First-principles data

* Sr$_2$ZrHfO$_6$ [P4/mmm], at 16 GPa: revPBE m$_e$* 0.46 mₑ
* PbTiO$_2$S [P4/mmm]: MS2 (remark: doubtful) m$_e$* 0.61 mₑ
* AgBr [Fm$\bar{3}$m], on the lattice of AgCl: GGA-PBEsol m$_e$* 0.18 mₑ [experiment: unstrained AgBr (rocksalt, Fm-3m): electron mass = 0.288 m_e (polaron mass, cyclotron resonance)]
* ordered PbS$_{0.25}$Se$_{0.75}$ [Pmm2]: DFT-LDA (remark: doubtful: the gap is so narrow that the bands may be inverted) m$_e$* 0.12 mₑ
* GeWO$_5$ [I4mm]: GGA-PBEsol m$_e$* 1.10 mₑ
* H$_{12}$CuSnN$_2$O$_6$ [P$\bar{1}$], +3% biaxial strain in the (100) plane: MS2 m$_e$* 3.93 mₑ
* Ga3AlO6 [R3], +1.6% biaxial strain in the (0001) plane, other dimensions held: GGA-PBEsol m$_e$* 0.26 mₑ
* MgZnTi2O6 [R3], -0.5% biaxial strain in the (0001) plane: GGA-PBE (remark: doubtful) m$_e$* 3.32 mₑ
* tetragonal Cu$_2$S, -0.5% uniaxial strain along [110]: GGA-PBEsol m$_e$* 0.29 mₑ
* HfSn$_3$O$_8$ [P$\bar{4}$2m]: GGA-PBEsol m$_e$* 0.23 mₑ
* Ca$_2$AlTaO$_6$ [P4/mmm]: GGA-PBEsol m$_e$* 0.39 mₑ
* nickel tin iodide (NiSnI6) [R3]: mBJ m$_e$* 1.31 mₑ
* Ge$_2$Sc$_2$Te$_5$ [Cm]: optB88-vdW (remark: doubtful) m$_e$* 0.80 mₑ
* LaLuAl$_2$O$_6$ [Pmma], -3.6% biaxial strain in the (010) plane: GGA-PBE m$_e$* 0.72 mₑ
* Sn3GeSi2N8 [Pm], +3% biaxial strain in the (001) plane: GGA-PBEsol m$_e$* 0.23 mₑ
* CsRbGe$_2$Br$_6$ [P4/mmm]: vdW-DF-cx m$_e$* 0.13 mₑ